Formula	Case	Method	Remark	net Ru deposition per ALD cycle at 100 °C [atoms/nm²]
plasma-free ALD of Ru on Ru(0001) with Ru(CH2=CHCH=CH2)(C6H5C2H5) dosed first and HCHO second	doses: 10 Pa for 2 s then 100 Pa for 10 s, with 5 s purges, PhEt: ethylbenzene	a mean-field microkinetic model on rev-vdW-DF2 (worse than guessing on published processes)	this model missed its lab check; the precursor already loosens a ligand as it lands; the model has no sink for the precursor's carbon, so any that stays limits growth; no growth of Ru, with solid C favoured; that may be false, as this functional puts deposition too far uphill; not yet steady	0.0067